Simulation summary

According to r2SCAN+rVV10, Ta8WOsSb2 (space group P4mm) has a K_0 of 114 GPa.